[DFT (PBE)] TiN gate on 2.4-nm-thick HfO₂ and 0.5-nm-thick SiO₂ with 3 oxygen-plane and 4 contact-plane vacancies, a capping plane containing 1 Al and 2 Zr, and a second plane containing 3 O: ideal work of adhesion = 6.47 J/m2
[DFT (PBEsol)] type-B CoSi₂/Si interface with 1/3 ML B in plane 1 and a doping concentration of 3 × 10²⁰ cm⁻³: ideal work of adhesion = 3.05 J/m2, Fermi-level penetration into the slab's own bands = 0.017 eV